Within HSE, InVO<sub>4</sub> (I4<sub>1</sub>/a) is found to have a calculated bandgap energy of 3.22 eV. Within HSE06+D3(BJ), Pt2S3Te (P3m1) (+3% biaxial strain in the (0001) plane, other dimensions held) (remark: doubtful: it relaxed to a cell whose proportions differ from the given one's by over 8%) is found to have a calculated bandgap energy of 0.00 eV. Ru2IrNi (Pmm2) was studied in HSE12s+SOC, where its calculated bandgap energy equals 0.00 eV. Within HSE, LaRuRhP₂ (No. 119) is found to have a calculated bandgap energy of 0.00 eV.